We ran PET-MAD-S 1.6 (machine-learned potential) on the (10-10) surface of RbK2I3 (space group P-3m1) (13.1 Å film) and found that its surface energy per unit area is 0.3 J m⁻².
We ran PET-OMAD-S (machine-learned potential) on the ordered Hf<sub>0.5</sub>Zr<sub>0.5</sub>Ag (1 1 0) surface (space group P4mm) (film thickness 12.1 Å) and found that its surface energy per unit area is 1.7 J m⁻².
We ran optB88-vdW on the Al<sub>4</sub>CO<sub>4</sub> (1 1 0) surface (space group Cmc2<sub>1</sub>) (film thickness 9.6 Å) (remark: doubtful: it includes the strain energy of another functional's geometry) and found that its surface energy per unit area is 2.7 J m⁻².
We ran HSE06 on the BaVRuO<sub>6</sub> (11-20) surface (space group P312) (film thickness 7.7 Å) (remark: not the ground state) and found that its surface energy per unit area is 0.2 J m⁻².
When the HfVGe (1 0 0) surface (space group P4/nmm) (film thickness 3.7 Å) is calculated with r²SCAN, the surface energy per unit area is 2.5 J m⁻².
When the PuRh<sub>3</sub> (1 1 1) surface (space group Pm-3m) (film thickness 4.5 Å) is calculated with HISS (remark: doubtful: it includes the strain energy of another functional's geometry), the surface energy per unit area is 1.0 J m⁻².
We ran MACE-MPA-0 (machine-learned potential) on the (101) surface of PdSe (space group P42/mmc) (6.3 Å film) and found that its surface energy per unit area is 0.5 J m⁻².
We ran r²SCAN on the HfSi<sub>2</sub>C<sub>3</sub> (1 0 0) surface (space group Imm2) (film thickness 9.6 Å) and found that its surface energy per unit area is 2.0 J m⁻².
When the Co<sub>3</sub>Ga (1 0 0) surface (space group I4/mmm) (film thickness 7.2 Å) is calculated with r²SCAN, the surface energy per unit area is 1.9 J m⁻².
We ran WC on the La<sub>2</sub>PdAgGe<sub>2</sub> (11-20) surface (space group P-6m2) (film thickness 11.0 Å) (remark: doubtful: it includes the strain energy of another functional's geometry) and found that its surface energy per unit area is 1.3 J m⁻².
When the BaH<sub>4</sub>O<sub>2</sub>Br<sub>2</sub> (0 0 1) surface (space group C2/c) (film thickness 3.8 Å) is calculated with HSE12s (remark: doubtful: it includes the strain energy of another functional's geometry), the surface energy per unit area is 0.2 J m⁻².
When the (110) surface of Sn5SSe4 (space group C2/m) (7.9 Å film) is calculated with r²SCAN (remark: doubtful: the cell, or its vacuum, may be too small for this result), the surface energy per unit area is 0.2 J m⁻².
We ran SG4 on the (100) surface of Ni3GeSe4 (space group I-42m) (13.4 Å film) (remark: doubtful: it includes the strain energy of another functional's geometry) and found that its surface energy per unit area is 0.5 J m⁻².
When the MgPd<sub>7</sub>Sb<sub>2</sub>As<sub>2</sub> (1 0 0) surface (space group C2/m) (film thickness 8.1 Å) is calculated with PET-MAD-S 1.6 (machine-learned potential), the surface energy per unit area is 0.9 J m⁻².
When the TaMo<sub>8</sub> (1 0 0) surface (space group I4/mmm) (film thickness 9.4 Å) is calculated with HSE06 (remark: doubtful: it includes the strain energy of another functional's geometry), the surface energy per unit area is 3.8 J m⁻².
We ran PBEsol on the Ag<sub>4</sub>Cu (1 1 0) surface (space group Pmmm) (film thickness 6.8 Å) and found that its surface energy per unit area is 1.1 J m⁻².